Simulation summary

am-HfO2 with a surface OH concentration of 6.7 per nm², Cl atom (bonded to Zr, and to Hf of the surface; Cl-Zr 2.57 Å, Cl-surface Hf 2.62 Å) of intact adsorbed ZrCl4, 0.84 nm⁻² coverage | r²SCAN+rVV10 (remark: one small patch, and a learned potential made the glass; a bond of the surface opens) | height along the surface normal, measured from the adsorbate-free slab's topmost heavy atom -0.7 Å
amorphous SiO2 with 4.1 Si-CH3 per nm², Cl atom (bonded to Zr; Cl-Zr 2.34 Å; one of 2 alike) of intact adsorbed ZrCl4, coverage 0.69 per nm² | r²SCAN+rVV10 (remark: one small patch, and a learned potential made the glass; at best metastable, as a reacted form is lower) | height along the surface normal, measured from the adsorbate-free slab's topmost heavy atom 2.0 Å
clean Si(100)-p(2×2) surface with asymmetric dimers, O atom (bonded to C, and to Si of the surface; O-C 1.31 Å, O-surface Si 1.83 Å) of intact adsorbed Cr(CO)6, 0.85 nm⁻² coverage | r²SCAN+rVV10 | height along the surface normal, measured from the adsorbate-free slab's topmost heavy atom 1.3 Å
bare RuAl(110) surface, O atom (bonded to C, and to Ru of the surface; O-C 1.18 Å, O-surface Ru 2.39 Å) of intact adsorbed W(CO)6, 1.00 nm⁻² coverage | r²SCAN+rVV10 (remark: at best metastable, as a reacted form is lower) | height along the surface normal, measured from the adsorbate-free slab's topmost heavy atom 2.4 Å